With r2SCAN+rVV10, we obtain for the reaction Hf(NMe2)4 → C8H23HfN4* + H* (by C-H scission; Hf(NMe2)4 = tetrakis(dimethylamido)hafnium) at a full inhibitor layer of aniline (bound by aniline → C6H6N* + H*; 4.5 per nm²) on clean C54-TiSi2(001) (1.57 nm² periodic slab model) (remark: the inhibitors move aside, over an unknown barrier; the slab has a lower form) a reacting C-H distance at the transition state of 1.85 Å, a reacting H-Ti distance at the transition state of 1.89 Å and a reacting C-Si distance at the transition state of 4.10 Å.

Calculations on the reaction CoCp2 → C10H9Co* + H* (by C-H scission; CoCp2 = bis(cyclopentadienyl)cobalt) at a full inhibitor layer of acetic acid (bound by AcOH → C2H3O2* + ½ H2; 6.7 per nm²), less one molecule per cell, on clean Cu(111) surface (1.48 nm² periodic slab model) with r2SCAN+rVV10 (remark: the inhibitors move aside, over an unknown barrier) yield a reacting C-H distance at the transition state of 1.76 Å, a reacting H-Cu distance at the transition state of 1.53 Å and a reacting C-Cu distance at the transition state of 2.68 Å.

With r2SCAN+rVV10, we obtain for the reaction Ru(tmm)(CO)3 → C7H5O3Ru* + H* (by C-H scission; Ru(tmm)(CO)3 = tricarbonyl(trimethylenemethane)ruthenium) at a full inhibitor layer of aniline (bound by aniline → C6H6N* + ½ H2; 2.0 per nm²) on clean W(110) surface (1.48 nm² periodic slab model) a reacting C-H distance at the transition state of 1.37 Å, a reacting H-W distance at the transition state of 1.81 Å and a reacting C-W distance at the transition state of 2.21 Å.

With r2SCAN+rVV10, we obtain for the reaction Ru(dmbd)(CO)3 → C9H9O3Ru* + H* (by C-H scission; Ru(dmbd)(CO)3 = tricarbonyl(2,3-dimethylbutadiene)ruthenium) at a full inhibitor layer of butanal (bound by butanal → C4H7O* + ½ H2; 3.8 per nm²), less one molecule per cell, on clean Ru(0001) surface (1.57 nm² periodic slab model) a reacting C-H distance at the transition state of 1.57 Å, a reacting H-Ru distance at the transition state of 2.83 Å and a reacting C-Ru distance at the transition state of 3.81 Å.

Calculations on the reaction Ru(EtCp)2 → C14H17Ru* + H* (by C-H scission, on the surface's metal atoms; Ru(EtCp)2 = bis(ethylcyclopentadienyl)ruthenium) at a full inhibitor layer of N,N-dimethylaniline (bound by PhNMe2 → C8H10N* + ½ H2; 2.2 per nm²) on bare TiN(100) (1.78 nm² cell) with r2SCAN+rVV10 yield a reacting C-H distance at the transition state of 1.67 Å, a reacting H-Ti distance at the transition state of 1.82 Å and a reacting C-Ti distance at the transition state of 2.26 Å.

Calculations on the reaction Ru(EtCp)2 → C14H17Ru* + H* (by C-H scission; Ru(EtCp)2 = bis(ethylcyclopentadienyl)ruthenium) at a full inhibitor layer of butanal (bound by butanal → C4H7O* + ½ H2; 5.9 per nm²) on bare Mo(110) (1.54 nm² cell) with r2SCAN+rVV10 (remark: the inhibitors move aside, over an unknown barrier) yield a reacting C-H distance at the transition state of 1.61 Å, a reacting H-Mo distance at the transition state of 1.83 Å and a reacting C-Mo distance at the transition state of 2.43 Å.